| Formula | System | Functional | Remark | Result |
|---|---|---|---|---|
| TiN(100) (clean surface) | reaction SiC3H9* + Cl* → SiC2H6Cl* + CH3* at a full inhibitor layer of chlorotrimethylsilane (bound by SiMe3Cl → SiC3H9* + Cl*; 2.2 per nm²), 1.78 nm² cell | transition-state theory on r2SCAN+rVV10 | this method missed its lab check on layers' densities and losses; faster ways of decomposing weren't searched; the product can fall back, so it assumes a further step that takes 1 s; the products may lie far above their lowest places; with estimated vibrations | lg(r_net / s⁻¹) per site, competing pathways excluded, T = 150 °C -5.7; lg(r_net / s⁻¹) per site, competing pathways excluded, T = 250 °C -4.6; lg(r_net / s⁻¹) per site, competing pathways excluded, T = 350 °C -3.9; lg(r_net / s⁻¹) per site, competing pathways excluded, T = 450 °C -3.4 |
| amorphous HfO2 with 6.7 OH per nm² | reaction C8H18O3P* + H2O → OctPO3H2 + OH* at a full inhibitor layer of octylphosphonic acid (bound by OctPO3H2 + OH* → PC8H17O3* + H* + H2O; 5.0 per nm²), 1.19 nm² cell, gas at 10 Pa | transition-state theory on rev-vdW-DF2//r2SCAN+rVV10 | r2SCAN+rVV10 missed its lab check on layers' densities and losses; a higher saddle may lie on the way; an unconfirmed saddle; one patch of a glass that a learned potential made; other bonds change too; the loss may only thin the layer; the top comes before the co-reactant splits; with estimated vibrations | lg(r_net / s⁻¹) per site, competing pathways excluded, T = 150 °C -6.8; lg(r_net / s⁻¹) per site, competing pathways excluded, T = 250 °C -3.7; lg(r_net / s⁻¹) per site, competing pathways excluded, T = 350 °C -1.6; lg(r_net / s⁻¹) per site, competing pathways excluded, T = 450 °C -0.6 |
| clean Mo(110) | reaction C4H10O3P* + H2 → BuPO3H2 + H* at a full inhibitor layer of butylphosphonic acid (bound by BuPO3H2 → PC4H10O3* + ½ H2; 5.9 per nm²), 1.54 nm² cell, gas at 10 Pa | transition-state theory on optB88-vdW//r2SCAN+rVV10 | r2SCAN+rVV10 missed its lab check on layers' densities and losses; a higher saddle may lie on the way; a lower path may exist; other bonds change too; the loss may only thin the layer | lg(r_net / s⁻¹) per site, competing pathways excluded, T = 150 °C -12.2; lg(r_net / s⁻¹) per site, competing pathways excluded, T = 250 °C -9.3; lg(r_net / s⁻¹) per site, competing pathways excluded, T = 350 °C -7.3; lg(r_net / s⁻¹) per site, competing pathways excluded, T = 450 °C -5.9 |
| Ru(0001) with a (2×2) overlayer of 0.25 ML O in hcp hollow sites | reaction [C4H9S]* + HfCl4 → Cl* + [C4H9S]HfCl3 at a full inhibitor layer of butanethiol (bound by BuSH → C4H9S* + ½ H2; 5.7 per nm²), 1.76 nm² cell, gas at 10 Pa | transition-state theory on r2SCAN+rVV10 | not checked against measurements; from a constrained structure, not a true saddle; the top may be a constrained point on the way into the layer; with estimated vibrations | lg(r_net / s⁻¹) per site, competing pathways excluded, T = 150 °C -23.8; lg(r_net / s⁻¹) per site, competing pathways excluded, T = 250 °C -19.4; lg(r_net / s⁻¹) per site, competing pathways excluded, T = 350 °C -16.3 |
| clean amorphous Al2O3 | reaction Ru(EtCp)2 → Ru(EtCp)* + EtCp* (Ru(EtCp)2 = bis(ethylcyclopentadienyl)ruthenium) at a full inhibitor layer of aniline (bound by aniline → C6H6N* + H*; 2.7 per nm²), less one molecule per cell,, 1.11 nm² cell, gas at 10 Pa | transition-state theory on optB88-vdW//r2SCAN+rVV10 | not checked against measurements; an unconfirmed saddle; crowded by its periodic images; one patch of a glass that a learned potential made; the product can fall back, so it assumes a further step that takes 1 s; with estimated vibrations | lg(r_net / s⁻¹) per site, competing pathways excluded, T = 150 °C -41.6; lg(r_net / s⁻¹) per site, competing pathways excluded, T = 250 °C -33.6; lg(r_net / s⁻¹) per site, competing pathways excluded, T = 350 °C -29.6 |
| clean Cu(111) | reaction Rh(acac)3 → Rh(acac)2* + acac* (Rh(acac)3 = tris(acetylacetonato)rhodium), 1.48 nm² cell, gas at 10 Pa | transition-state theory on optB88-vdW//r2SCAN+rVV10 | r2SCAN+rVV10 missed its lab check on sticking probabilities; a lower, reacted state exists; with estimated vibrations | lg(r_net / s⁻¹) per site, competing pathways excluded, T = 150 °C -5.0; lg(r_net / s⁻¹) per site, competing pathways excluded, T = 250 °C -4.6; lg(r_net / s⁻¹) per site, competing pathways excluded, T = 350 °C -4.4; lg(r_net / s⁻¹) per site, competing pathways excluded, T = 450 °C -4.1 |
| methyl-functionalized amorphous SiO2 (model of SiOCH) with 2.8 Si-CH3/nm² and 1.4 OH/nm² | reaction O-H* + SiH(NMe2)3 → O-SiH(NMe2)2* + HNMe2 (SiH(NMe2)3 = tris(dimethylamino)silane) at a full inhibitor layer of (dimethylamino)trimethylsilane (bound by SiMe3(NMe2) + H* → SiC3H9* + C2H7N; 0.7 per nm²), 1.45 nm² cell, gas at 10 Pa | transition-state theory on r2SCAN+rVV10 | not checked against measurements; one patch of a glass that a learned potential made; the slab may have a lower form; with estimated vibrations | lg(r_net / s⁻¹) per site, competing pathways excluded, T = 150 °C -19.7; lg(r_net / s⁻¹) per site, competing pathways excluded, T = 250 °C -16.6; lg(r_net / s⁻¹) per site, competing pathways excluded, T = 350 °C -14.4 |
| clean W(110) | reaction C2H5S* + H2O → C2H6S + OH* at a full inhibitor layer of diethyl sulfide (bound by Et2S → C2H5S* + C2H5*; 2.7 per nm²), 1.48 nm² cell, gas at 10 Pa | transition-state theory on r2SCAN+rVV10 | this method missed its lab check on layers' densities and losses; the loss may only thin the layer; the reference surface relaxed to a lower form | lg(r_net / s⁻¹) per site, competing pathways excluded, T = 150 °C -14.5; lg(r_net / s⁻¹) per site, competing pathways excluded, T = 250 °C -10.7; lg(r_net / s⁻¹) per site, competing pathways excluded, T = 350 °C -8.2; lg(r_net / s⁻¹) per site, competing pathways excluded, T = 450 °C -6.3 |
| amorphous WO3 with 4.1 OH per nm² (a model of tungsten's native oxide), carrying the product of Mo(PhEt)2 → Mo(PhEt)* + PhEt | reaction Mo(PhEt)* + H2 → MoH(PhEt)* + H* (with that H on an atom that held the fragment), 1.46 nm² cell, gas at 10 Pa | transition-state theory on optB88-vdW//r2SCAN+rVV10 | not checked against measurements; a higher saddle may lie on the way; a lower path may exist; a spin crossing wasn't calculated; one patch of a glass that a learned potential made; the path runs on past a lower product; the precursor's own reaction is doubtful; the product can fall back, so it assumes a further step that takes 1 s; with estimated vibrations | lg(r_net / s⁻¹) per site, competing pathways excluded, T = 150 °C -12.0; lg(r_net / s⁻¹) per site, competing pathways excluded, T = 250 °C -11.6; lg(r_net / s⁻¹) per site, competing pathways excluded, T = 350 °C -11.3; lg(r_net / s⁻¹) per site, competing pathways excluded, T = 450 °C -11.1 |